DFT results

Formula, System, Theory, Remark, "pre-modification mean ICOHP of the back bonds to C that survive, at surface Si that becomes bonded to 1 added O [eV]", Mean ICOHP of remaining silicon–carbon back bonds after the modification at surface Si attached to 1 added O [eV]
0.9 O/nm² adsorbed on the initially bare 4H-SiC (112̄0) surface, 1.07 nm² cell, r2SCAN+rVV10, "a rebuilt layer, which a real surface needn't reach; from a provisional projection; this coverage is unstable against its neighbours, or a lower structure was missed", -7.78, -7.32